Computed values

Cs2Ge2Se5 [C2/c], (110) surface, ending in Cs over Se and 2 Se, from the bulk band edges; HSE; EA 2.1 eV
SrAu2Ge2(0 0 1) slab [I4/mmm], terminated by a half-occupied layer of Au, with Ge beneath; r²SCAN; out-of-plane displacement of outer gold atoms (positive away from the slab centre) -0.57 angstrom